calcium magnesium zinc nitride (CaMg2ZnN) (space group #123) by HSE12s (remark: doubtful: the cell and its end members may not have kept one structure) -> energy of mixing from Ca3ZnN and Mg3ZnN in the Pm-3m structure 38.14 meV/atom
Ca2MgZnN (space group P4/mmm) by DFT-HSE06 (remark: doubtful: the cell and its end members may not have kept one structure) -> energy of mixing from Ca3ZnN and Mg3ZnN in the Pm-3m structure 6.686 meV/atom